First-principles data

Q: What does PBE+D3(BJ) give for a neutral Ga vacancy defect (Vac_Ga) (site 2 of 2) in ordered Ga0.75Al0.25P [Pmm2] (32-atom supercell, elemental reference states) (remark: doubtful: it includes the strain energy of another functional's geometry)?
A: The formation energy E_f is 4.61 eV.